Computed values

Ag2SnSeS2 (space group Cc); DFT-HSE06; magnetic moment 0.00 μ_B/atom
S3Sc4 (space group No. 221); DFT-r2SCAN; magnetic moment 0.00 μ_B/atom